First-principles data

SrNd₂O₄ (#63); PBEsol; B_0: 111 GPa
Ru2NbO6 (Pmmn); r2SCAN; enthalpy of formation: -1.8 eV per atom
Rb₂GeBr₄(010) (#11); r2SCAN; surface energy σ: 0.1 J m⁻²
Si₁₂C₁₁ (#21); HSE06; computed bandgap energy: 1.6 eV